Task: estimate the r2SCAN result for Ge substituting for Al at the Sb core of a 30° Shockley partial in AlSb [#216] (Burgers vector 1/6⟨112⟩, line along ⟨110⟩, glide plane (111), core structure: glide set, with its core atoms paired along the line, one defect per 17.5 Å of line) (remark: this method missed its lab check in Si; the core shifts or is rebuilt, so it depends on the defects' spacing; includes the potential of a charged line, which depends on the cell).
Answer: binding energy to the dislocation (positive if they attract, Fermi level 0.14 eV above the valence band) 0.02 eV and binding energy to the dislocation (positive if they attract, Fermi level 0.78 eV above the valence band) 0.45 eV

Q: What does RPBE//r2SCAN+rVV10 give for the reaction H(g) → H(surface) on H/GaAs(110) with 4.4 H atoms nm⁻² adsorbed on the originally clean surface (1.35 nm² cell) (remark: r2SCAN+rVV10 missed its lab check on metals)?
A: The mean reaction energy (from zero up to this coverage) is -2.26 eV.

Q: What does rev-vdW-DF2 on r2SCAN+rVV10 geometries give for the reaction Si-C + CH3OH → Si-OCH3 + H-C of one molecule with one Si-C bond in amorphous SiBCN with 8 at.% H (Si28B24N54C8H10 model) (lowest found in a search over such bonds) (remark: barely checked against measurements; the glass is a bond-switching model; this glass's gap and easiest reactions may be those of defects; probably about 0.2 eV too low, to judge by coupled cluster on molecules; the molecule may have easier ways to react; the attacked bond doesn't fully break)?
A: The transition-state energy (relative to the free gas and the empty glass) is -0.05 eV.

Q: What does r2SCAN give for interstitial Pt in Si2CN4 [#41]?
A: The Bader charge of the Pt atom (defect charge +2) is 0.78 e, the Bader charge of the Pt atom (defect charge 0) is 0.17 e, the Bader charge of the Pt atom (defect charge -2) is 0.22 e and the Bader charge of the Pt atom (defect charge -3) is 0.06 e.

Task: estimate the rev-vdW-DF2 result for a SnSSe (S-Sn-Se from the bottom) on ZrS2 bilayer with the top layer displaced halfway from the AbC AbC toward the AbC BcA stacking (sites lettered from the bottom, anions in capitals, strained to a common lattice) (remark: not checked against measurements; sensitive to the choice of valence shells).
Answer: energy relative to AbC AbC stacking 25.07 meV per unit cell and interlayer spacing between the facing atomic planes 3.058 Å

Q: What does r2SCAN on r2SCAN+rVV10 geometries give for the adsorbed product of the step (O)2Ti(NMe2)2* + H2O → (O)2Ti(NMe2)(OH)* + HNMe2 (earlier: Ti(NMe2)4 binds at O-H and loses NMe2 as HNMe2, then the grafted group loses NMe2 as HNMe2 to another O-H) on TiO2(001) (anatase, hydroxylated, terminal OH at 4.7 nm⁻²) (coverage 0.78 per nm²) (remark: the real surface's full reconstruction is left out; one NMe2 had taken a further hydrogen beforehand, which the equation doesn't show; the product may have lower forms)?
A: The shift of the vacuum level by the adsorbate (relative to the adsorbate-free surface) is -1.13 eV.

Q: What does rev-vdW-DF2//r2SCAN+rVV10 give for trisilylamine adsorbed on GaN(0001), with OH on three in four of the top Ga atoms and H2O on the rest (coverage 0.95 per nm², intact) (remark: not checked against measurements; the slab has an unscreened polarization field; the surface is metastable, as it has a lower form)?
A: The adsorption energy (negative if bound) is -0.43 eV.

Q: What does r2SCAN give for a Zn atom (with a share of the trapped electrons; neighbours O at 1.97, 1.97 and 2.03 Å; nearest metal Zn at 2.77 Å; 1.75 Å from the defect) at an O vacancy with one H 2.3 Å away (charge -1; as H on metal; the missing O was bonded to 1 In and 3 Zn; the metals nearest to the vacant site are In at 1.5 Å, Zn at 1.7 Å, Zn at 1.9 Å, Zn at 2.4 Å and Zn at 3.4 Å) in amorphous In-Zn mixed oxide with a molar In-to-Zn ratio of 1:1 (remark: a learned potential made the glass; it may ionize in a larger cell; metals trap two of the electrons, and in HSE06 such forms are almost never as stable as charge +1)?
A: The gain of s electrons in the atom's sphere (relative to the same atom without the defect) is 0.05.